Mo contact to ZnS(001) | r²SCAN | interface energy E_int 1.47 J/m^2
Al contact to BP(110) | r²SCAN | interface energy E_int 1.44 J/m^2
Ru contact to CdS(0001) | r²SCAN | interface energy E_int 1.05 J/m^2
Na contact to GaAs(001) | r²SCAN | interface energy E_int -0.542 J/m^2
V contact to Si(001) | r²SCAN | interface energy E_int 0.128 J/m^2
GdSi contact to Ge(110) | r²SCAN | interface energy E_int -0.342 J/m^2
Zn contact to SiGe(001) | r²SCAN | interface energy E_int 0.821 J/m^2
Rh2Si on ZnS(001) | r²SCAN | interface energy E_int 1.43 J/m^2